Computed values

- α-Si₃N₄, interstitial boron atom: DD-RSH-CAM (remark: a lower state may be missing; the guest may have taken a host atom's site; this method missed its lab check) (2+/+) level relative to the valence band maximum 2.90 eV, (2+/+) level's depth below the conduction band minimum 4.35 eV, (+/-) level relative to the valence band maximum 4.18 eV, (+/-) level's depth below the conduction band minimum 3.07 eV
- rutile GeO2 (space group P42/mnm), Cu on Ge's site, in its lowest form at each charge: HSE (remark: not checked against measurements) (0/-) level relative to the valence band maximum 0.35 eV, pressure coefficient of ε(0/-1) − E_V -6 meV/GPa, pressure coefficient of the energy separation from the (0/-1) level up to the CBM 59 meV/GPa
- an adatom of Te on free-standing monolayer 2H-MoS2: dielectric-dependent range-separated hybrid r2SCAN (remark: such values missed their lab check) (+/0) level relative to the valence band maximum 0.29 eV, (+/0) level's depth below the conduction band minimum 2.46 eV, vacuum-aligned ε(+1/0) -6.37 eV, (0/-) level relative to the valence band maximum 2.80 eV, (0/-) level's depth below the conduction band minimum -0.05 eV, vacuum-aligned ε(0/-1) -3.85 eV
- 4H-SiC (space group P63mc), interstitial Co: G0W0@r2SCAN + r2SCAN relaxation energies (remark: a lower state may be missing; less sure for a partly filled d or f shell; a charge may not be stable; an unsure finite-size correction; the host's gap may be too narrow; not converged with the cell's size; not checked against measurements) (3+/2+) level relative to the valence band maximum 0.06 eV
- wurtzite ZnO (space group P63mc), vacancy of O next to a vacancy of O, net spin 1 μB at charge +3 and 0 μB at charge +2: DD-r2SCAN (remark: one charge is never the lowest (negative U); the pair isn't bound at some charges) (3+/2+) level relative to the valence band maximum 0.97 eV, (3+/2+) level's depth below the conduction band minimum 2.38 eV
- free-standing 2H-WSe₂ monolayer with an adsorbed Na atom: dielectric-dependent range-separated hybrid r2SCAN (remark: depends on the cell's size; a charge is only barely stable; such values missed their lab check) (0/-) level relative to the valence band maximum 2.54 eV, (0/-) level's depth below the conduction band minimum 0.04 eV, vacuum-aligned ε(0/-1) -3.23 eV
- cristobalite-like GeSe₂ (space group I-42d), vanadium incorporated on the germanium sublattice: G0W0@r2SCAN + r2SCAN+rVV10 relaxation energies (remark: less sure for a partly filled d or f shell; not converged with the cell's size; not checked against measurements) (+/0) level relative to the valence band maximum 0.66 eV
- diamond cubic Si (space group Fd-3m), interstitial Co: HSE (remark: a lower state may be missing; less sure for a partly filled d or f shell; this method missed its lab check) (+/0) level relative to the valence band maximum 1.11 eV, (+/0) level's depth below the conduction band minimum 0.03 eV [experiment: Si (Fd-3m): defect level above the valence band 0.31 eV (for Co, donor, assigned to interstitial Co, site assignment unconfirmed)]
- orthorhombic GeAsSe (space group Pnna), iodine incorporated on the selenium sublattice: G0W0@r2SCAN + r2SCAN+rVV10 relaxation energies (remark: not converged with the cell's size; not checked against measurements) (+/-) level relative to the valence band maximum 1.70 eV
- bixbyite In₂O₃, nitrogen incorporated on the oxygen sublattice neighboring nitrogen incorporated on the oxygen sublattice, lowest-energy configuration for each charge state: DD-r2SCAN (remark: not checked against measurements) (3+/2+) level relative to the valence band maximum 1.94 eV, pressure coefficient of ε(+3/+2) − E_V -39 meV/GPa, pressure coefficient of the energy separation from the (+3/+2) level up to the CBM 75 meV/GPa
- paratellurite (TeO₂), interstitial chlorine atom: r2SCAN with HSE06 band edges (remark: a lower state may be missing; the host's gap may be too narrow) (+/-) level relative to the valence band maximum 1.49 eV, (+/-) level's depth below the conduction band minimum 2.68 eV
- diamond-cubic Ge (space group Fd-3m), vacancy of Ge next to interstitial O, in its lowest form at each charge: DD-r2SCAN (-/2-) level relative to the valence band maximum 0.55 eV, pressure coefficient of ε(-1/-2) − E_V 19 meV/GPa, pressure coefficient of the energy separation from the (-1/-2) level up to the CBM 30 meV/GPa